DFT results

When a neutral copper vacancy (V_Cu) (next to 3 Al, 10 Cu and 1 Ru) in RuNiCu₉Al [P3m1] (supercell of 36 atoms) is calculated with r2SCAN+rVV10, the near-Fermi-level density of states (DOS, window half-width ≈ 0.4 eV) is 0.638 states/eV per atom.
When SnGe₃Si₉C [Cm] is calculated with DFT-PBEsol, the near-Fermi-level density of states (DOS, window half-width ≈ 0.4 eV) is 0.086 states/eV per atom, the Hill shear modulus is 56.81 GPa, the Young's modulus E in the Hill approximation is 139.9 GPa, the ω_max(Γ) of the simulation cell is 701.5 cm⁻¹, the Ge₄Si₉C–Sn₄Si₉C mixing energy (Cm endmembers as reference) is 9.534 meV atom⁻¹ and the isotropic Poisson ratio (VRH) is 0.232.
When an arsenic substitutional on aluminum (As_Al) (13-fold site) in Ti₆Ir₇Al₁₆ [Fm3̄m] (1 out of 16) is calculated with DFT-r2SCAN, the near-Fermi-level density of states (DOS, window half-width ≈ 0.4 eV) is 0.410 states/eV per atom.
When a cobalt substitutional on nickel (Co_Ni) in Mo₇Ni [Im3̄m] (1 out of 4) is calculated with DFT-r2SCAN, the near-Fermi-level density of states (DOS, window half-width ≈ 0.4 eV) is 0.804 states/eV per atom, the spin polarization near the Fermi level is 1.38 % and the largest on-site spin moment is 1.821 Bohr magnetons.